With DFT (PBEsol), we obtain for tetragonal InZr2Mg (I4/mmm) a density of states within about 0.4 eV of the Fermi energy of 0.882 states/eV per atom. Calculations on a (001) film of Tm (about 8 Å thick, with La for the outermost Tm) with DFT (PBEsol) yield a highest spin moment of any atom of 1.366 Bohr magnetons.